Computed values

trigonal Co2CuNb3 in P-3m1; DFT (r2SCAN); density of states N(E) averaged over approximately EF ± 0.2 eV 0.810 states/eV per atom
TiNbWAl in I4/mmm; PET-OMAD-S (machine-learned potential); Hill shear modulus 69.99 GPa; VRH-averaged elastic modulus E 182.8 GPa; frequency of the highest optical mode at Γ in the computed cell 332.7 1/cm; alloy formation enthalpy from the P4/mmm parent compounds Ti2WAl and Nb2WAl -20.39 meV per atom; isotropic Poisson ratio (VRH) 0.305; vL (polycrystal) 5.263 km s⁻¹
NbSn3S8 in P-3m1, at 2 GPa; HSE06+D3(BJ); calculated band gap 0.00 eV
orthorhombic AuPtVW in Pmmm; PET-OMat-S (machine-learned potential); frequency of the lowest Γ-point optical mode (negative values denote imaginary frequencies) 59.38 1/cm
BaBi2ZrO6 in R-3; HISS+SOC; calculated Eg^dir 4.245 eV
Sr3Al2O6 in I4/mmm; GW (G0W0@r2SCAN); calculated Eg^dir 4.027 eV; vs expt.: Sr3Al2O6 (Pa-3): band gap = 6.3 eV
rhombohedral ordered Sn1.5Ge0.5CPb in R3m; DFT-PBEsol (remark: doubtful: the cell and its end members may not have kept one structure); alloy formation enthalpy from the R3m parent compounds Sn3Ge3Pb2 and Sn3C3Pb2 119.6 meV per atom
TaTi2Co9 in P-3m1; MACE-MPA-0 (machine-learned potential); θD from the mean sound velocity 446.3 K
CsNaMgSe2 in I-4m2; HSE06+BSE; median optical excitation energy 5.227 eV
tetragonal PtV in P4/mmm; PET-OMat-S (machine-learned potential) (remark: without LO-TO splitting); highest phonon wavenumber at q = 0 (without LO–TO splitting) 215 1/cm
B2 CoFe in Pm-3m, -1.2% biaxial strain in the (110) plane; PBEsol+DMFT; largest screened d-shell local moment in the paramagnetic phase 2.348 μB; maximum instantaneous local moment of a d shell 2.639 μB
rhombohedral As4BIn4Sb in R3m; r2SCAN+D4; volume 26.6 Å³ per atom
hexagonal CuKS in P63/mmc; DFT (r2SCAN); calculated Eg^dir 0.858 eV
ScAl4P5 in I-4; DFT-PBEsol (remark: doubtful); harmonic mean of the directional hole effective masses 0.716 m₀
Pb4Cd2S3Se3 in C2/m; DFT (LDA); volume 24.1 Å³ per atom
chalcopyrite CdSnAs2 in I-42d, +3% uniaxial strain along [110], other dimensions held; DFT-PBEsol (remark: without LO-TO splitting); highest phonon wavenumber at q = 0 (without LO–TO splitting) 214 1/cm
cubic CsKTe in F-43m; PET-OMat-S+D3(BJ) (machine-learned potential); compression modulus 13 GPa
W3Zn2CdAl6 in Fmmm; optB88-vdW; calculated band gap 0.00 eV
orthorhombic ordered Zr0.75Hf0.25N in Pmm2; DFT (r2SCAN); electron-phonon coupling parameter 0.426; conduction-electron mean free path at 300 K 7.805 nm
cubic Au3CuSb4Sn4 in P-43m; AM05; alloy formation enthalpy from the F-43m parent compounds AuSnSb and CuSnSb 7.122 meV per atom
orthorhombic Al2F7K in Cmmm; DD-r2SCANH+SOC; calculated Eg^dir 12.93 eV
rhombohedral ErO2Sc in R-3m; hybrid DFT (HSE06); density of states N(E) averaged over approximately EF ± 0.2 eV 0.811 states/eV per atom; spin polarisation near the Fermi level -84.04 %; largest atomic spin magnetic moment 2.674 μB
2H-NbS2 in P63/mmc, -1.2% biaxial strain in the (0001) plane; rVV10; density of states N(E) averaged over approximately EF ± 0.2 eV 0.913 states/eV per atom; energy relative to the unstrained structure 3.861 meV per atom; mean in-plane stress σ∥ (positive = tensile) -2.788 GPa
trigonal KScSe2 in P-3m1; vdW-DF3-opt1; ΔEf -1.72 eV atom⁻¹
FrNiH in Cmcm; DFT (LDA) (remark: doubtful: it includes the strain energy of another functional's geometry); ΔEf 0.05 eV atom⁻¹
rhombohedral lithium indium ditelluride in R-3m; DFT-PBEsol; ΔEf -0.51 eV atom⁻¹
tetragonal ordered In0.5Al0.5P0.75As0.25 in P-4m2; rSCAN (remark: doubtful: it includes the strain energy of another functional's geometry); ΔEf -0.55 eV atom⁻¹
rhombohedral Ga2O5Zn2 in R3m, constrained to the Cd2Ga2O5 lattice; DFT-PBEsol; frequency of the lowest Γ-point optical mode (negative values denote imaginary frequencies) 58.37 1/cm
tetragonal AgPt2V in P4/mmm; optPBE-vdW; ΔEf -0.37 eV atom⁻¹
monoclinic Ag2CuZn in C2/m; hybrid DFT (HSE06); ΔEf 0.00 eV atom⁻¹
SrPt2Al9 in P6/mmm; DFT-PBEsol; volume 19.1 Å³ per atom
rhombohedral AuNiO2 in R-3m; AM05; density of states N(E) averaged over approximately EF ± 0.4 eV 0.611 states/eV per atom; spin polarisation near the Fermi level 36.38 %; largest atomic spin magnetic moment 0.555 μB